Calculated properties

PBE0-D3(BJ)//ωB97X-D3(BJ) predicts that gaseous W(CO)(NH3) (name: ammine(carbonyl)tungsten) (remark: not checked against measurements) has a vertical ionization energy of 5.64 eV, an adiabatic ionization energy of 5.63 eV, a vertical electron affinity of 0.62 eV and an adiabatic electron affinity of 0.81 eV.
LC-ωPBE-D3(BJ)/SMD//B3LYP-D4 gives the aqueous cleavage of the Si-O bond of Si(OSiH3)2(OH)-OSiH3 (a cluster model of SiO2) by H3PO4 (3 further explicit waters, etchant at 1 mol/L, associative path) (remark: this method missed its lab check) a Gibbs energy barrier at 25 °C (largest rise from the reactants or any minimum reached first) of 75.0 kJ/mol and a log10 of the Eyring rate per bond in s⁻¹ (25 °C, 1 mol/L of etchant) of -0.3.
HSE06 on r2SCAN geometries gives slip by 1/3[-12-10] on the (10-10) plane in ZnS (space group P63mc) (slip between atomic layers separated by 2.20 Å) (remark: not checked against measurements) a unstable stacking fault energy (also relaxed sideways) of 758 mJ/m².
r2SCAN+rVV10 predicts that the band of the antisymmetric C-F stretch of CF bonded to C and two F (mixed with the skeletal bend at C bonded to C and three F; the higher in wavenumber of 2 such; one mode per cell) at the reacting site after the step OH* + CF3COOH → O2CCF3* + H2O on hydroxylated monoclinic HfO2(-111) with terminal and bridging OH densities of 2.3 and 2.3 nm⁻² respectively (1.3 nm² per periodic cell) (remark: not checked against measurements; the product may have lower forms) has an infrared intensity (per cell, field normal to the surface) of 130 km/mol.
PBE0-D3(BJ)//ωB97X-D3(BJ) predicts that the gas-phase dissociative electron attachment e⁻ + Zr(OMe)4(NH3) → Zr(OMe)3(NH3) + OCH3⁻ (remark: not checked against measurements) has a thermochemical threshold energy at 0 K of 3.23 eV.
B2GP-PLYP-D3(BJ)//ωB97X-D3(BJ) gives gaseous CF3SF5 (name: trifluoromethylsulfur pentafluoride) (remark: not checked against measurements) an adiabatic ionization energy (the cation is in loosely held pieces) of 10.28 eV and an anion vertical detachment energy of 3.86 eV.
rev-vdW-DF2//r2SCAN+rVV10 predicts that the reaction [C4H6O2]H* + RuO4 → [C4H6O2]ORuO2(OH)* at a full inhibitor layer of butanoic acid (bound by nPrCOOH → C4H7O2* + ½ H2; 6.1 per nm²) on pristine Cu(111) (in-plane cell area 1.48 nm²) (remark: not checked against measurements; an unconfirmed saddle; the adsorbed precursor is ionized, so this holds only at about one per cell) has an activation barrier (from the adsorbed state) of 1.25 eV.
rev-vdW-DF2 gives PO* dissociation to O* and P* on the Ir(111) surface (remark: this method missed its lab check) an activation barrier from the adsorbed reactant of 1.45 eV.
rev-vdW-DF2//r2SCAN+rVV10 predicts that bis(tert-butylimido)bis(dimethylamido)molybdenum adsorbed on a full inhibitor layer of acetic acid (bound by AcOH + OH* → C2H3O2* + H2O; 3.4 per nm²) on a-SiO2 (4.1 OH/nm²) (in-plane cell area 1.45 nm²) (remark: not checked against measurements; one patch of a glass that a learned potential made; the slab has a lower form) has a molecular adsorption energy (negative if bound) of -0.77 eV.
RPBE//PBE0-D3(BJ) predicts that the gas-phase reaction Al(CH3)I2 → Al(CH3)I + I (remark: not checked against measurements) has a reaction enthalpy at 298 K of 300.3 kJ/mol.
r2SCAN+rVV10 predicts that calcium-doped HfO2 in the polar Pca2_1 phase, Ca on 3.12% of cation sites with compensating V_O on 1.56% of O sites ((111) epitaxial film, -3% biaxial strain, alloy modeled by one Hf31CaO63 SQS) has an effective coordination number of Ca of 5.9, a mean bond length of Ca of 2.268 Å, an effective coordination number of Hf of 6.7, a mean bond length of Hf of 2.106 Å, an effective coordination number of O of 3.4 and a mean bond length of O of 2.108 Å.
DD-RSH-CAM predicts that a Sn-for-Al substitution in zinc-blende AlP (space group F-43m) (remark: a further charge may be stable; this method missed its lab check) has a highest stable charge of 1 e and a lowest stable charge of 0.00 e.
transition-state theory on r2SCAN+rVV10 gives SiHCl3 adsorbed on bare Si(100), with buckled dimers (p(2×2)) (1.18 nm² cell) a Arrhenius activation energy of molecular desorption (250 °C) of 0.31 eV, a log10 of the prefactor of molecular desorption in s⁻¹ (250 °C) of 15.8, a log10 of the rate constant of molecular desorption in s⁻¹ (150 °C) of 12.1 and a log10 of the rate constant of molecular desorption in s⁻¹ (250 °C) of 12.8.
HSE06 + Boltzmann transport with a constant mean free path gives YPtAs (space group P63/mmc) (r2SCAN structure) (remark: the same calculation in r2SCAN missed its lab check; so anisotropic that a polycrystal's value can lie far from the mean) an ordinary weak-field Hall coefficient at 295 K (negative if electron-like) (field along a) of -10.9 ×10⁻¹⁰ m³/C, an ordinary weak-field Hall coefficient at 295 K (negative if electron-like) (field along c) of 25.6 ×10⁻¹⁰ m³/C and an ordinary weak-field Hall coefficient at 295 K (negative if electron-like) (averaged over directions) of 1.29 ×10⁻¹⁰ m³/C.
CCSD(T)//PBE0-D3(BJ) predicts that the gas-phase reaction AlMe2Cl(PMe3) → AlMe2Cl + PMe3 has a bond dissociation enthalpy at 298 K of 101.8 kJ/mol.
LAK on r2SCAN geometries gives an O atom (bonded to 5 Zn; 2.52 Å from the defect) at interstitial H (charge -1; as H on metal; nearest metals Zn at 1.7 Å, Zn at 1.9 Å, Zn at 2.1 Å, Ga at 2.7 Å and Zn at 2.7 Å) in amorphous InGaZnO4 of low density (5.53 g/cm³) (remark: such values missed their lab check; a learned potential made the glass; usually not the lowest form at this charge) a quadrupole coupling C_Q of ¹⁷O of 2.95 MHz.
DFT-HSE06 gives Mg on Ga's site next to interstitial H in zinc-blende GaP (space group F-43m) (in its lowest form at each charge) (remark: the pair may not be bound; not checked against measurements) a lowest principal value of the elastic dipole (positive if it expands the crystal) (charge -2, Fermi level at the valence band top) of 2.7 eV, a middle principal value of the elastic dipole (positive if it expands the crystal) (charge -2, Fermi level at the valence band top) of 5.9 eV and a highest principal value of the elastic dipole (positive if it expands the crystal) (charge -2, Fermi level at the valence band top) of 6.9 eV.
RPBE//rev-vdW-DF2 gives the reaction CH2OH* → HCHO* + H* on Ru(10-11) (remark: not checked against measurements) a reaction energy (each species adsorbed separately) of -0.69 eV.
r2SCAN+rVV10 gives Al0.67Sc0.33N in the flat-layer P6_3/mmc-type hexagonal structure (planarity imposed), 12.5% of cation sites occupied by Gd (fully relaxed Al26Sc16Gd6N48 supercell, one special quasi-random structure) a volume per cation site of 23.84 Å³ and a c/a ratio of 1.266.
r2SCAN on r2SCAN+rVV10 geometries predicts that the reaction Si-H + HF → Si-F + H2 of one molecule with one Si-H bond in a-SiC:H with 42 at.% H (modeled as Si40C44H60) (for a single 1.49 Å bond chosen for its low-energy transition state, bond lengths at the attacked atom Si–H 1.49 Å and Si–C 1.86, 1.90 and 1.92 Å, departing H bound to 1 Si) (remark: barely checked against measurements; the glass is a bond-switching model; probably about 0.2 eV too low, to judge by coupled cluster on molecules) has a transition-state energy (relative to the free gas and the empty glass) of 0.91 eV and an activation barrier (from the molecule's lowest state beside the bond) of 1.19 eV.
r2SCAN+rVV10 predicts that the reaction HfCp(NMe2)3 → Hf(C5H5)(NMe2)2* + NMe2* (HfCp(NMe2)3 = (cyclopentadienyl)tris(dimethylamido)hafnium) at a full inhibitor layer of butylphosphonic acid (bound by BuPO3H2 → PC4H10O3* + ½ H2; 5.4 per nm²), less one molecule per cell, on pristine W(110) (in-plane cell area 1.48 nm²) (remark: not checked against measurements; a surface atom is drawn up, over an unknown barrier; from a constrained structure, not a true saddle; the inhibitors move aside, over an unknown barrier; the reference layer relaxed to a lower form) has a transition-state energy (relative to the separated reactants) of 9.43 eV, an activation barrier (from the adsorbed state) of 10.06 eV and a shift of the transition-state energy by the inhibitor (inhibited less uninhibited surface, each at its best site) of 12.40 eV.
r2SCAN + T-matrix and Boltzmann transport predicts that interstitial H in wurtzite BeO (space group P63mc) (charge -1, no free-carrier scattering, 1e20 defects/cm³, averaged over directions) (remark: this method missed its lab check on dopants that give free carriers; the defect's scattering is probably a little low) has a reduction of the lattice thermal conductivity at 300 K of 46 % and an added thermal resistivity at 300 K of 2.4 m K/kW.
RPBE//rev-vdW-DF2 predicts that the reaction Rh(EtCp)(chd)* + O* → Rh(EtCp)* + cyclo[CH(O)CH2CH2CHCHCH]* on Rh(111) (chd: 1,3-cyclohexadiene) (remark: the path may rise further; only an estimate, as no saddle converged) has an activation barrier from the separately adsorbed reactants of 1.26 eV.
HSE06 on r2SCAN+rVV10 geometries gives barium-doped ZrO2 in the polar Pca2_1 phase, Ba on 3.12% of cation sites with compensating V_O on 1.56% of O sites (εxx = εyy = +2% referred to the polar phase's (001) plane, this phase's own lowest-energy orientation, one SQS realization, Zr31BaO63) (remark: not checked against measurements) a highest filled level relative to the polar Pca21 film's (aligned at the anions) of -0.05 eV and a lowest empty level relative to the polar Pca21 film's (aligned at the anions) of 0.10 eV.